Computed values

## MnB4 (manganese tetraboride) (Pnnm, #58), Al as a dilute alloying solute
r2SCAN results
solution energy of Al on the B site: 2.86 eV
ΔH_sol(Al on B site) at saturation: 2.95 eV
misfit volume of substitutional aluminum on the boron sublattice: 9.7 Å³

## Ba2Ti2Si3O12 (P213), (100) surface
r2SCAN results
surface energy γ: 1.11 J/m²